Computed values

crystal	space group	case	functional	remark	density of states within about 0.2 eV of the Fermi energy [states/eV per atom]
Sc5Fe(100) slab	#12	20.4 Å slab	hybrid DFT (HSE06)	-	0.716
La2GaTe(11-20) slab	#166	4.3 Å slab	DFT-PBEsol	doubtful	1.042
W5Ag2	C2/m	(110) surface, 8.7 Å film	r²SCAN+SOC	-	0.669
K2NaCdF6(100) slab	#87	9.0 Å slab	hybrid DFT (HSE06)	doubtful: the average over energy may be far from the value at the Fermi level itself, and can even change the other way	0.800